DFT results

(010)-oriented HfCo₆Zn₅ surface (Cmmm), 12.2 Å slab by HSE06 hybrid DFT (remark: doubtful: the cells may be in different spin or electronic states, so their differences needn't come from the stated change) => E_vac − E_F 4.58 eV
La2Mn2CGe2 (C2/m), (010) surface, 10.2 Å film by SOGGA (remark: doubtful) => E_vac − E_F 3.55 eV
LaAg5Zn7 (C2), (100) surface, 13.7 Å film by HSE06 hybrid DFT => E_vac − E_F 4.01 eV
Al₂Cu, (010)-oriented film, t_film ≈ 8 Å, surface ∥ parent {110}_cubic, outermost Cu → Ru by HSE06 hybrid DFT => E_vac − E_F 4.35 eV
TiV2C2, (11-20) film, about 7 Å thick (on the ordered crystal's own axes), with Mo for the outermost Ti by r2SCAN meta-GGA (remark: doubtful) => E_vac − E_F 3.89 eV
(010)-oriented Hf₂ZrIrAu₂Al₃ surface (Amm2), 11.6 Å slab by TM => E_vac − E_F 3.74 eV
ordered Sb₂Se₁.₅Te₁.₅, Sn dopant on a Sb site (Sn_Sb) (site 1 of 4) in a sheet, 25% Sn-doped by WC (remark: doubtful) => E_vac − E_F 5.04 eV
YCoAl₂, (001)-oriented film, thickness ~14 Å, Ga replacing the outermost Al atoms by DFT-LDA => E_vac − E_F 4.22 eV
WMo, (111) film, about 7 Å thick, with Ru for the outermost W by r2SCAN meta-GGA => E_vac − E_F 4.44 eV
(001)-oriented MoCoGe surface (Pnma), 10.4 Å slab by DFT (PBEsol) => E_vac − E_F 4.49 eV
(112̄0)-oriented NbPtGe surface (P6̄m2), 12.9 Å slab by HSE06 hybrid DFT => E_vac − E_F 4.64 eV
(101)-oriented Ti₄CuGa₅ surface (P4/m), 13.1 Å slab by optB88-vdW => E_vac − E_F 3.93 eV
Zr3MoAl2N2 (P3m1), (11-20) surface, 7.9 Å film by DFT-LDA => E_vac − E_F 3.50 eV
(110)-oriented Ru₂RhAl₃ surface (P4/mmm), 8.4 Å slab by r2SCAN+D3(BJ) => E_vac − E_F 4.74 eV
(110)-oriented L21 ZrCo₂Al surface, 4.2 Å slab by DFT-LDA => E_vac − E_F 4.12 eV
(101̄0)-oriented NiAs-type aluminum monophosphide surface, 12.4 Å slab by HSE12 (remark: doubtful) => E_vac − E_F 6.01 eV
Si2Te, sheet by vdW-DF3-opt2 => E_vac − E_F 4.18 eV
RuB (I41md), (110) surface, 4.0 Å film by DFT (PBEsol) => E_vac − E_F 5.01 eV
(110)-oriented Nb₄Ru surface (C2/m), 12.7 Å slab by r2SCAN meta-GGA => E_vac − E_F 4.05 eV
(0001)-oriented Ir₂CuAl₄ surface (R3̄m), 13.3 Å slab by r2SCAN meta-GGA => E_vac − E_F 3.97 eV
Y2HfN3 (I4/mmm), (110) surface, 9.5 Å film by rev-vdW-DF2 (remark: doubtful) => E_vac − E_F 2.10 eV
(110)-oriented TaNbVW surface (F4̄3m), 11.2 Å slab by HISS+SOC => E_vac − E_F 4.92 eV
Pd6Zn2B (Fm-3m), (111) surface, 13.7 Å film by HSE06 hybrid DFT (remark: doubtful) => E_vac − E_F 4.58 eV
BaMgAuAg (R3m), (11-20) surface, 4.7 Å film by HSE06 hybrid DFT (remark: doubtful) => E_vac − E_F 3.11 eV
(001)-oriented Mg₂Y surface (I4₁/amd), 13.8 Å slab by DFT-LDA => E_vac − E_F 3.24 eV
(112̄0)-oriented Cs₂TcF₆ surface (P3̄m1), 9.3 Å slab by DFT (PBEsol) => E_vac − E_F 4.11 eV
(100)-oriented Ga₂Sn₂Bi surface (P4/mbm), 8.6 Å slab by r2SCAN meta-GGA => E_vac − E_F 4.26 eV
LaIrAuGa2 (P4/nmm), (100) surface, 6.4 Å film by DFT (PBEsol) => E_vac − E_F 4.00 eV
NiAu₂Zn₂, (001)-oriented film, ≈11-Å-thick layer, indices in the ordered crystal's lattice basis by DFT (PBEsol) => E_vac − E_F 4.49 eV
(100)-oriented SrNi₂Sb₂ surface (P4/nmm), 6.7 Å slab by DFT (PBEsol) => E_vac − E_F 3.86 eV
(100)-oriented LaRu₂Ge₂ surface (I4/mmm), 4.3 Å slab by DFT-LDA => E_vac − E_F 4.40 eV
(101)-oriented Hf₂MoSi₂ surface (P4/mbm), 11.4 Å slab by TM => E_vac − E_F 3.84 eV